Computed values

Ag2ZnGeSe2S2 (C2) by DFT-LDA (remark: doubtful: it includes the strain energy of another functional's geometry) -> energy of mixing from Ag2ZnGeS4 and Ag2ZnGeSe4 in the I-42m structure 0.603 meV/atom